HSE06 gives the (10-11) surface of CoNi intermetallic [P-3m1, No. 164] (8.2 Å film) (remark: doubtful: it includes the strain energy of another functional's geometry) a surface energy γ of 1.88 J/m². PBEsol predicts that the (11-20) surface of Co2Cu5 [R-3m] (6.2 Å film) has a surface energy γ of 2.21 J/m². PET-OMat-S (machine-learned potential) gives CoNiGeSi(1 1 0) surface [Pmm2, No. 25] (4.4 Å film) (remark: doubtful) a surface energy γ of 0.94 J/m². PET-MAD-S 1.6 (machine-learned potential) gives In4GeS3(1 0 0) surface [I4/mmm, No. 139] (13.9 Å film) a surface energy γ of 0.32 J/m². PET-OMat-S (machine-learned potential) predicts that the (1 0 0) surface of terbium gold silicide TbAu2Si2 [I4/mmm, No. 139] (4.2 Å film) has a surface energy γ of 1.04 J/m². HSE06 gives the (11-20) surface of CaZnPb intermetallic [P63mc, No. 186] (11.8 Å film) (remark: doubtful: it includes the strain energy of another functional's geometry) a surface energy γ of 0.76 J/m². PBEsol gives the (1 0 0) surface of rubidium nickel bromide Rb2NiBr5 [I4mm, No. 107] (14.9 Å film) a surface energy γ of 0.13 J/m². r²SCAN gives Rb2Sb2Al2O7(10-10) surface [P-3m1, No. 164] (14.8 Å film) a surface energy γ of 1.34 J/m². PBEsol predicts that the (0 0 1) surface of cesium lithium copper bromide CsLiCu2Br4 [I222, No. 23] (13.5 Å film) has a surface energy γ of 0.08 J/m². PBEsol gives Pb4S3Se(1 0 0) surface [P21/m, No. 11] (7.9 Å film) a surface energy γ of 0.42 J/m². AM05 gives the (10-10) surface of La6GaSn2 intermetallic [P-62m, No. 189] (21.2 Å film) (remark: doubtful: it includes the strain energy of another functional's geometry) a surface energy γ of 0.98 J/m². BLYP gives the (100) surface of Hf2RuAu6 [C2/m] (12.0 Å film) (remark: doubtful: it includes the strain energy of another functional's geometry) a surface energy γ of 0.53 J/m². r²SCAN+SOC gives the (1 0 0) surface of PdAuAg4 intermetallic [C2/m, No. 12] (17.0 Å film) (remark: doubtful: it includes the strain energy of another functional's geometry) a surface energy γ of 1.11 J/m². PET-OMat-S (machine-learned potential) predicts that the (1 1 0) surface of TiNb2Mn3 intermetallic [P4/mmm, No. 123] (8.5 Å film) has a surface energy γ of 2.37 J/m². PET-OMAD-S (machine-learned potential) predicts that the (0 0 1) surface of Ir2In5 intermetallic [C2/c, No. 15] (3.8 Å film) has a surface energy γ of 1.06 J/m². MACE-MPA-0 (machine-learned potential) gives the (1 0 0) surface of zirconium titanium nitride ZrTiN [Pmn21, No. 31] (4.7 Å film) a surface energy γ of 2.12 J/m². r²SCAN predicts that CsRbH2Cl4(1 0 0) surface [I422, No. 97] (3.6 Å film) has a surface energy γ of 0.15 J/m². r²SCAN+rVV10 predicts that the (1 1 0) surface of indium tin iodide InSnI3 [C2/m, No. 12] (12.9 Å film) (remark: doubtful: it includes the strain energy of another functional's geometry) has a surface energy γ of 0.19 J/m². PBEsol gives the (1 1 0) surface of titanium vanadium carbide TiVC [I41md, No. 109] (6.4 Å film) a surface energy γ of 2.33 J/m². LDA gives the (101) surface of V3Mo2Rh [P4/mmm] (8.6 Å film) (remark: doubtful: it includes the strain energy of another functional's geometry) a surface energy γ of 3.32 J/m². HSE06 predicts that KAsF6(11-20) surface [R-3m, No. 166] (3.7 Å film) has a surface energy γ of 0.08 J/m². PET-MAD-S 1.6 (machine-learned potential) gives NaCNS(1 1 0) surface [Pnma, No. 62] (9.6 Å film) a surface energy γ of 0.28 J/m². PBEsol predicts that GaB2P3(1 0 0) surface [Imm2, No. 44] (5.1 Å film) has a surface energy γ of 1.37 J/m². PBEsol predicts that the (1 0 0) surface of barium scandium oxide Ba2ScO4 [I4/mmm, No. 139] (10.3 Å film) has a surface energy γ of 0.79 J/m². HSE06 predicts that the (0 1 0) surface of niobium boride Nb3B4 [Immm, No. 71] (6.6 Å film) (remark: doubtful: it includes the strain energy of another functional's geometry) has a surface energy γ of 4.07 J/m². r²SCAN+SOC gives the (010) surface of CeIrSb [Pnma] (6.8 Å film) (remark: doubtful: it includes the strain energy of another functional's geometry) a surface energy γ of 1.17 J/m². HISS gives the (11-20) surface of Ru3Ni intermetallic [P-6m2, No. 187] (4.0 Å film) (remark: doubtful: it includes the strain energy of another functional's geometry) a surface energy γ of 3.15 J/m². EAM (force field) gives the (11-20) surface of Pt2Pd7 intermetallic [P-31m, No. 162] (9.5 Å film) a surface energy γ of 1.90 J/m². r²SCAN gives the (11-20) surface of Hf2AlN [R-3m] (9.5 Å film) a surface energy γ of 2.01 J/m². SevenNet-0 (machine-learned potential) predicts that the (1 0 0) surface of Ba2Sr3Pd intermetallic [Immm, No. 71] (8.8 Å film) has a surface energy γ of 0.19 J/m². r²SCAN predicts that the (11-20) surface of Co2AgAl4 intermetallic [R-3m, No. 166] (7.0 Å film) (remark: doubtful: it includes the strain energy of another functional's geometry) has a surface energy γ of 1.47 J/m². HSE12s gives the (1 0 0) surface of FeIr2 intermetallic [C2/m, No. 12] (4.7 Å film) (remark: not the ground state; doubtful: it includes the strain energy of another functional's geometry) a surface energy γ of 2.88 J/m².